Simulation summary

| Formula | Space group | Theory | Result |
|---|---|---|---|
| tetragonal Rb$_2$NpS$_4$ | I4/mmm | r2SCAN+rVV10 | 4p orbital population per Rb atom (occupied states) 6.0; VBM-referenced center of mass of the occupied Rb 4p partial DOS -10.15 eV; 6d orbital population per Np atom (occupied states) 2.9; 5f orbital population per Np atom (occupied states) 4.0; VBM-referenced center of mass of the occupied Np 5f partial DOS -1.36 eV; 3p orbital population per S atom (occupied states) 4.5 |
| triclinic C$_{11}$H$_{19}$Cl$_2$FeN$_2$PS | P$\bar{1}$ | r2SCAN+rVV10 | 3p orbital population per Cl atom (occupied states) 5.6; VBM-referenced center of mass of the occupied Cl 3p partial DOS -3.49 eV |